* TlHg3Cd3SnAs3Se12 [#1]: r2SCAN+rVV10 r2SCAN-BTE phonon thermal conductivity at 300 K, maximised over all directions 0.27 W/m·K
* CdZnTeSe [R3m]: r2SCAN+rVV10 r2SCAN-BTE phonon thermal conductivity at 300 K, maximised over all directions 7.02 W/m·K
* CrIrTeO6 [#102], temperature: 300: DFT (r2SCAN) (remark: without scattering by spins) r2SCAN-BTE phonon thermal conductivity at 300 K, maximised over all directions 22.47 W/m·K, mean κ_lat at 300 K with no phonon–isotope scattering (r2SCAN phonon BTE) 19.47 W/m·K, κ_lat along the a axis at 300 K from the phonon Boltzmann equation in r2SCAN 17.68 W/m·K, phonon thermal conductivity along b at 300 K from r²SCAN Boltzmann transport calculations 17.68 W/m·K, c-axis κ_lat at 300 K from first-principles Boltzmann transport (r²SCAN) 22.47 W/m·K
* Cs3VTe3Se [#62], temperature: 300: r2SCAN+rVV10 r2SCAN-BTE phonon thermal conductivity at 300 K, maximised over all directions 0.20 W/m·K, mean κ_lat at 300 K with no phonon–isotope scattering (r2SCAN phonon BTE) 0.19 W/m·K, four-phonon scattering rate of heat-carrying phonons normalized to their total rate at 300 K (Boltzmann equation, r2SCAN functional) 27.0 %, MFP below which phonons contribute 50% of κ_lat at 300 K (r²SCAN, BTE) 2.7 nm, κ_lat along the a axis at 300 K from the phonon Boltzmann equation in r2SCAN 0.17 W/m·K, phonon thermal conductivity along b at 300 K from r²SCAN Boltzmann transport calculations 0.20 W/m·K
* Cu2MgSnSe4 [I-4]: DFT (r2SCAN) r2SCAN-BTE phonon thermal conductivity at 300 K, maximised over all directions 4.71 W/m·K
* lead beryllium oxide (Pb2Be4O7) [#186], temperature: 300: DFT (r2SCAN) r2SCAN-BTE phonon thermal conductivity at 300 K, maximised over all directions 2.11 W/m·K, mean κ_lat at 300 K with no phonon–isotope scattering (r2SCAN phonon BTE) 2.08 W/m·K, four-phonon scattering rate of heat-carrying phonons normalized to their total rate at 300 K (Boltzmann equation, r2SCAN functional) 21.2 %, MFP below which phonons contribute 50% of κ_lat at 300 K (r²SCAN, BTE) 2.4 nm, κ_lat along the a axis at 300 K from the phonon Boltzmann equation in r2SCAN 2.11 W/m·K, phonon thermal conductivity along b at 300 K from r²SCAN Boltzmann transport calculations 2.11 W/m·K
* silver magnesium tin telluride (Ag2MgSnTe4) [#82], temperature: 300: DFT (r2SCAN) r2SCAN-BTE phonon thermal conductivity at 300 K, maximised over all directions 1.37 W/m·K, mean κ_lat at 300 K with no phonon–isotope scattering (r2SCAN phonon BTE) 1.29 W/m·K, four-phonon scattering rate of heat-carrying phonons normalized to their total rate at 300 K (Boltzmann equation, r2SCAN functional) 27.1 %, MFP below which phonons contribute 50% of κ_lat at 300 K (r²SCAN, BTE) 82.4 nm, κ_lat along the a axis at 300 K from the phonon Boltzmann equation in r2SCAN 1.25 W/m·K, phonon thermal conductivity along b at 300 K from r²SCAN Boltzmann transport calculations 1.25 W/m·K
* ZnGeN2 [Pmc21], temperature: 300: DFT (r2SCAN) r2SCAN-BTE phonon thermal conductivity at 300 K, maximised over all directions 84.39 W/m·K, mean κ_lat at 300 K with no phonon–isotope scattering (r2SCAN phonon BTE) 80.65 W/m·K, four-phonon scattering rate of heat-carrying phonons normalized to their total rate at 300 K (Boltzmann equation, r2SCAN functional) 3.8 %, MFP below which phonons contribute 50% of κ_lat at 300 K (r²SCAN, BTE) 414.6 nm, κ_lat along the a axis at 300 K from the phonon Boltzmann equation in r2SCAN 84.39 W/m·K, phonon thermal conductivity along b at 300 K from r²SCAN Boltzmann transport calculations 59.91 W/m·K
* Be3GeAs2Te2 [#115], temperature: 300: DFT (r2SCAN) r2SCAN-BTE phonon thermal conductivity at 300 K, maximised over all directions 53.47 W/m·K, mean κ_lat at 300 K with no phonon–isotope scattering (r2SCAN phonon BTE) 55.41 W/m·K, four-phonon scattering rate of heat-carrying phonons normalized to their total rate at 300 K (Boltzmann equation, r2SCAN functional) 7.5 %, MFP below which phonons contribute 50% of κ_lat at 300 K (r²SCAN, BTE) 139.1 nm, κ_lat along the a axis at 300 K from the phonon Boltzmann equation in r2SCAN 53.47 W/m·K, phonon thermal conductivity along b at 300 K from r²SCAN Boltzmann transport calculations 53.47 W/m·K
* NaGa3SnP4 [P3m1], temperature: 300: r2SCAN+rVV10 r2SCAN-BTE phonon thermal conductivity at 300 K, maximised over all directions 12.42 W/m·K, mean κ_lat at 300 K with no phonon–isotope scattering (r2SCAN phonon BTE) 9.34 W/m·K, four-phonon scattering rate of heat-carrying phonons normalized to their total rate at 300 K (Boltzmann equation, r2SCAN functional) 13.4 %, MFP below which phonons contribute 50% of κ_lat at 300 K (r²SCAN, BTE) 41.2 nm, κ_lat along the a axis at 300 K from the phonon Boltzmann equation in r2SCAN 12.42 W/m·K, phonon thermal conductivity along b at 300 K from r²SCAN Boltzmann transport calculations 12.42 W/m·K
* ZrSnO4 [Pmmm], temperature: 300, grain: 20: DFT (r2SCAN) r2SCAN-BTE phonon thermal conductivity at 300 K, maximised over all directions 31.03 W/m·K, mean κ_lat at 300 K with no phonon–isotope scattering (r2SCAN phonon BTE) 24.83 W/m·K, four-phonon scattering rate of heat-carrying phonons normalized to their total rate at 300 K (Boltzmann equation, r2SCAN functional) 5.9 %, MFP below which phonons contribute 50% of κ_lat at 300 K (r²SCAN, BTE) 47.1 nm, κ_lat along the a axis at 300 K from the phonon Boltzmann equation in r2SCAN 20.62 W/m·K, phonon thermal conductivity along b at 300 K from r²SCAN Boltzmann transport calculations 20.86 W/m·K
* Be2GeO4 [P21/c]: DFT (r2SCAN) r2SCAN-BTE phonon thermal conductivity at 300 K, maximised over all directions 36.88 W/m·K, phonon thermal conductivity divided by linear expansion coefficient at 300 K from r2SCAN 6.28 MW/m